BN adsorbed on the Co/Si-terminated CoSi(100) surface was studied in r2SCAN+rVV10//rev-vdW-DF2 (remark: the same calculation in rev-vdW-DF2 missed its lab check; the slab's lower magnetic state isn't used), where its E_form (ref. BH3(g), NH3(g), H2(g)) equals -0.46 eV.
a water interstitial (H2O or 2 OH) in a-InGaZnO4 (low density, 5.24 g cm⁻³) (at a site beside a void where it rests at charge 0 as two hydroxyls, with O bonded to Zn at 1.99 Å, Zn at 2.04 Å, In at 2.25 Å, and O bonded to Zn at 2.02 Å, In at 2.18 Å, Fermi level at the conduction band minimum, against water vapour) was studied in DD-PBE0 (remark: a learned potential made the glass; not checked against measurements, and a related check on crystals missed; without dispersion; one site in one model), where its E_f (q = 0) equals -0.94 eV.
Within rev-vdW-DF2, W(CH3)F5(ads) on W(110) (remark: this method missed its lab check; some starts fell apart, so it may be short-lived) is found to have a formation energy relative to W(s), CH4(g), HF(g) and H2(g) of -3.36 eV.
Within r²SCAN, an O vacancy holding one H in amorphous In-Ga-Zn oxide (In:Ga:Zn = 5:1:6) (mean over sites, Fermi level at the conduction band minimum, against ½O2 and ½H2) (remark: a learned potential made the glass; not checked against measurements; some of its traps are shallow in r2SCAN, and may ionise in a larger cell) is found to have an E_f (q = -1) of 4.97 eV.
Rh(CH3CH(CH2)CH3)(CO)2 adsorbed on Al/Rh-terminated RhAl(110) was studied in RPBE//rev-vdW-DF2 (remark: the same calculation in rev-vdW-DF2 missed its lab check), where its formation energy relative to Rh(s), CH4(g), H2O(g) and H2(g) equals 6.78 eV.
PO adsorbed on Al/Sc-terminated Al3Sc(111) was studied in r2SCAN+rVV10//rev-vdW-DF2 (remark: the same calculation in rev-vdW-DF2 missed its lab check), where its E_form (ref. H2O(g), PH3(g), H2(g)) equals -1.33 eV.
CNC(CH2)NC(ads) on O-precovered Ru(0001) with an O areal density of 9.8 × 10^14 cm⁻² (A = 1.02 nm²) was studied in rev-vdW-DF2 (remark: this method missed its lab check on clean surfaces), where its E_form (ref. CH4(g), NH3(g), H2(g)) equals 6.91 eV and its adsorption energy difference from the bare surface (positive if weaker) equals 1.67 eV.
Within rev-vdW-DF2, Mo(NH2)(HI) adsorbed on the Mo/N-terminated (001) surface of β-Mo2N (remark: this method missed its lab check) is found to have a formation energy relative to Mo(s), HI(g), NH3(g) and H2(g) of -0.45 eV.
CF2C(O)CHC(CF3)O(ads) on Cu(111) was studied in rev-vdW-DF2 (remark: this method missed its lab check), where its formation energy ΔEf with respect to gaseous H2O, CH4, HF and H2 equals 9.69 eV.
Within HSE06, an interstitial N2 molecule in amorphous Ga2O3 (at a site beside a void where it rests at charge 0 as an N2 molecule, with N bonded to no metal, and N bonded to no metal, Fermi level at the conduction band minimum, against N2 gas) (remark: a learned potential made the glass; not checked against measurements; without dispersion; one site in one model) is found to have an E_f (q = 0) of 0.81 eV.
a single N-for-O substitution in an amorphous oxide with cation composition In:Ga:Zn = 4:2:3 (threefold O site in the pristine host with Ga at 1.85 Å and In at 2.09 and 2.14 Å, EF = EC, ½N2 and ½O2 as references) was studied in r²SCAN (remark: a learned potential made the glass; not checked against measurements, and a related check on crystals missed; one site in one model; includes a lasting rearrangement of the glass), where its E_f (q = -1) equals 4.37 eV.
Within optB88-vdW//rev-vdW-DF2, cyclic surface species [CCCHCHCHCH] on the Al termination of Al3Ti(110) (remark: the same calculation in rev-vdW-DF2 missed its lab check) is found to have an E_f (vs. CH4(g), H2(g)) of 6.68 eV.
Within r2SCAN+rVV10//rev-vdW-DF2, Si(CH3)2(OC(CH3)(CHC(CH3)(O))) adsorbed on the Ir(111) surface (remark: the same calculation in rev-vdW-DF2 missed its lab check) is found to have a formation energy ΔEf with respect to gaseous CH4, H2O, SiH4 and H2 of 2.65 eV.
Within r²SCAN, O_i in a-In-Ga-Zn-O (In:Ga:Zn = 3:2:1) (at a site where it rests at charge 0 as a peroxide ion, with O bonded to Ga at 1.91 Å, In at 2.16 Å, and O bonded to Zn at 1.98 Å, Ga at 2.01 Å, Fermi level at the conduction band minimum, against ½O2) (remark: a learned potential made the glass; not checked against measurements, and a related check on crystals missed; one site in one model) is found to have an E_f (q = 0) of 0.70 eV and an E_f (q = -2) of -0.81 eV.
Within optB88-vdW//rev-vdW-DF2, SiCl adsorbed on the TiSi2 (131) facet terminated by silicon and titanium (C54 structure, a axis shortest, c axis longest) (remark: the same calculation in rev-vdW-DF2 missed its lab check; some starts fell apart, so it may be short-lived) is found to have an E_form (ref. SiH4(g), HCl(g), H2(g)) of -1.75 eV.
Within rev-vdW-DF2, adsorbed CoH(PF3)2 on Si-terminated CoSi2(111) (remark: this method missed its lab check) is found to have a formation energy relative to Co(s), HF(g), PH3(g) and H2(g) of -5.33 eV.
Within RPBE//rev-vdW-DF2, AlClI adsorbed on the Al/Co-terminated CoAl(110) surface (remark: the same calculation in rev-vdW-DF2 missed its lab check; a bond is so stretched that an adsorbate may be little more than its pieces; some starts fell apart, so it may be short-lived) is found to have a formation energy relative to Al(s), HCl(g), HI(g) and H2(g) of -3.76 eV.
Within rev-vdW-DF2, adsorbed Rh(CF3C(O)CC(CF3)O) on Rh(211) (remark: this method missed its lab check) is found to have an E_f [Rh(s)/H2O(g)/CH4(g)/HF(g)/H2(g) references] of 8.99 eV.
Within rev-vdW-DF2, SiHN(CH3)2 on the Si-terminated IrSi(011) surface (axes b < a < c) (remark: this method missed its lab check) is found to have a formation energy ΔEf with respect to gaseous CH4, NH3, SiH4 and H2 of -0.88 eV.
CH3C(C)O adsorbed on Mo(110) was studied in rev-vdW-DF2 (remark: this method missed its lab check), where its E_form (ref. CH4(g), H2O(g), H2(g)) equals 1.64 eV.
Within optB86b-vdW on r2SCAN geometries, a neutral nitrogen vacancy in hafnium nitride (HfN) (Fm-3m, no. 225) (remark: not checked against measurements) is found to have a formation energy referenced to N2 of 3.44 eV.
Ir(CH3C(O)CHC(CH2)O)(acac) adsorbed on Al/Ir-terminated IrAl(110) (acac: acetylacetonate) was studied in rev-vdW-DF2 (remark: this method missed its lab check), where its formation energy relative to Ir(s), CH4(g), H2O(g) and H2(g) equals 9.74 eV.
Ti(CH2)(CH3)Cp2 adsorbed on N/Ti-terminated TiN(100) was studied in RPBE//rev-vdW-DF2 (remark: the same calculation in rev-vdW-DF2 missed its lab check), where its formation energy relative to Ti(s), CH4(g) and H2(g) equals 14.46 eV.
Within rev-vdW-DF2, CH3CH2CH2 adsorbed on the N termination of epsilon-TaN(10-11) (remark: this method missed its lab check) is found to have an E_f (vs. CH4(g), H2(g)) of 0.64 eV.
N(CH3)2 adsorbed on Si-terminated tetragonal MoSi2(112) precovered with 2.4 N(CH3)2 per nm² (A = 1.24 nm²) was studied in optB88-vdW//rev-vdW-DF2 (remark: the same calculation in rev-vdW-DF2 missed its lab check on clean surfaces), where its E_form (ref. CH4(g), NH3(g), H2(g)) equals 0.68 eV and its adsorption energy difference from the bare surface (positive if weaker) equals 0.14 eV.
Within HSE06 (relaxed in HSE06), interstitial F in amorphous In-Ga-Zn oxide (In:Ga:Zn = 3:1:2) (at a site where it rests at charge -1 as a fluoride ion, with F bonded to Ga at 2.06 Å, In at 2.07 Å, Zn at 2.35 Å, Fermi level at the conduction band minimum, against ½F2) (remark: a learned potential made the glass; not checked against measurements; one site in one model) is found to have an E_f (q = -1) of -2.78 eV.
Cl on O's site in amorphous In-Zn oxide (In:Zn = 1:5) (at an O site originally bonded to Zn at 1.98 Å, Zn at 2.01 Å, In at 2.16 Å, In at 2.23 Å, Fermi level at the conduction band minimum, against ½Cl2 and ½O2) was studied in r²SCAN (remark: a learned potential made the glass; not checked against measurements; one site in one model), where its E_f (q = +1) equals 1.04 eV.
Within r²SCAN, O_i defect in amorphous In-Ga oxide, cation ratio In:Ga = 2:1 (site forming a peroxide O–O dimer in charge state 0, first O bound to In (2.15, 2.15 Å), second to Ga (1.93 Å) and In (2.30 Å), Fermi energy at the conduction band edge, with respect to ½O2) (remark: a learned potential made the glass; not checked against measurements, and a related check on crystals missed; a single hole may be bound too weakly; one site in one model) is found to have an E_f (q = -1) of 0.95 eV.
O_i in a-In-Ga-Zn-O (In:Ga:Zn = 5:1:3) (at a site where it rests at charge 0 as a peroxide ion, with O bonded to Zn at 2.02 Å, Zn at 2.03 Å, In at 2.40 Å, and O bonded to In at 2.13 Å, In at 2.14 Å, Fermi level at the conduction band minimum, against ½O2) was studied in DD-PBE0 (remark: a learned potential made the glass; not checked against measurements, and a related check on crystals missed; one site in one model), where its E_f (q = 0) equals 0.88 eV.
Within HSE06, O-vacancy defect near the interface of an amorphous HfO2 film on amorphous In3GaZn2O8 (a-In3GaZn2O8 side, 2.9 Å from interface 1, local coordination 2 Ga + 2 In, Fermi level at the valence band maximum of a-In3GaZn2O8, O2 molecule reference) (remark: one site in one model; not checked against measurements) is found to have an E_f (q = 0) of 3.54 eV.
Within HSE06, N on O's site in amorphous In-Ga-Zn oxide (In:Ga:Zn = 1:4:1) (at an O site originally bonded to Ga at 1.82 Å, Zn at 1.96 Å, In at 2.08 Å, Fermi level at the conduction band minimum, against ½N2 and ½O2) (remark: a learned potential made the glass; not checked against measurements, and a related check on crystals missed; a single hole may be bound too weakly; one site in one model) is found to have an E_f (q = 0) of 4.54 eV.
Within optB88-vdW//rev-vdW-DF2, Ni(iPr-dad) adsorbed on Ni/Si-terminated NiSi(111) (iPr-dad: 1,4-diisopropyl-1,4-diazabutadiene) (remark: the same calculation in rev-vdW-DF2 missed its lab check) is found to have a formation energy relative to Ni(s), CH4(g), NH3(g) and H2(g) of 4.68 eV.